When Ag8In in I4/mmm, no. 139 is calculated with r²SCAN, the formation energy from the elements is -0.02 eV atom⁻¹.
We ran r²SCAN on Ca3YV4O12 in Pm and found that its formation energy from the elements is -3.10 eV atom⁻¹.
In experiments on AlAsO4 (P3121), the formation enthalpy is -1431.1 kJ/mol (298.15 K). We ran r²SCAN on AlAsO4 in P3121 and found that its formation energy from the elements is -2.17 eV atom⁻¹.
We ran r2SCAN+rVV10 on a random alloy of Zr0.926Te0.074Se2 in P-3m1 and found that its formation energy from the elements is -1.45 eV atom⁻¹.
We ran r2SCAN+rVV10 on a random solid solution of SrMg2Sb1.476As0.524 in P-3m1, no. 164 and found that its formation energy from the elements is -0.98 eV atom⁻¹.
When a random solid solution of LaSc0.125Ti0.875O3 in Pnma, no. 62 is calculated with r2SCAN+U, the formation energy from the elements is -3.62 eV atom⁻¹.
We ran r²SCAN on BiMn7O12 in Cm and found that its formation energy from the elements is -1.97 eV atom⁻¹.
We ran r2SCAN+U on a random solid solution of Al1.5V0.5O3 in R-3c, no. 167 and found that its formation energy from the elements is -3.15 eV atom⁻¹.
When a random solid solution of La3Ir0.5Nb0.5O7 in Cmcm, no. 63 is calculated with r²SCAN, the formation energy from the elements is -3.22 eV atom⁻¹.
We ran r²SCAN on a random solid solution of Mg1.8Zn0.2PN3 in Cmc21, no. 36 and found that its formation energy from the elements is -1.07 eV atom⁻¹.
When Ca2BrCl3 in R-3m is calculated with r2SCAN+rVV10, the formation energy from the elements is -2.66 eV atom⁻¹.
We ran r²SCAN on CuAu-ordered GaAlAs2 in P-4m2 and found that its formation energy from the elements is -0.54 eV atom⁻¹.
We ran r2SCAN+rVV10 on a random solid solution of Bi1.25Sb0.75Se3 in Pnma, no. 62 and found that its formation energy from the elements is -0.38 eV atom⁻¹.
When a random alloy of PbZr0.5Hf0.5O3 in Pbam is calculated with r²SCAN, the formation energy from the elements is -2.74 eV atom⁻¹.
We ran r²SCAN on a random solid solution of Sn0.05Hf0.95O2 in P21/c, no. 14 and found that its formation energy from the elements is -3.70 eV atom⁻¹.
We ran r2SCAN+rVV10 on CsScCl3 in P63/mmc and found that its formation energy from the elements is -2.37 eV atom⁻¹.
When CaMn3Br8 in R-3m, no. 166 is calculated with r2SCAN+U+rVV10, the formation energy from the elements is -1.51 eV atom⁻¹.
We ran r²SCAN on Pb2NbO2(SeO3)2Cl in P21, no. 4 and found that its formation energy from the elements is -1.57 eV atom⁻¹.
We ran r²SCAN on a random solid solution of Hf0.5Nb0.5B2 in P6/mmm, no. 191 and found that its formation energy from the elements is -0.91 eV atom⁻¹.
When a random solid solution of Sr1.8Ba0.2CuO3 in Immm, no. 71 is calculated with r²SCAN, the formation energy from the elements is -2.30 eV atom⁻¹.
We ran r²SCAN on a random alloy of Lu0.5Sc0.5Ag4 in I4/m and found that its formation energy from the elements is -0.19 eV atom⁻¹.
We ran r²SCAN on a random alloy of Sc0.25Cr0.75N in Fm-3m and found that its formation energy from the elements is -1.17 eV atom⁻¹.
When a random solid solution of Cr0.5Ti1.5GeC in P63/mmc, no. 194 is calculated with r²SCAN, the formation energy from the elements is -0.66 eV atom⁻¹.
We ran r2SCAN+U on a random solid solution of Mg0.25Co0.75CrO4 in Cmcm, no. 63 and found that its formation energy from the elements is -1.74 eV atom⁻¹.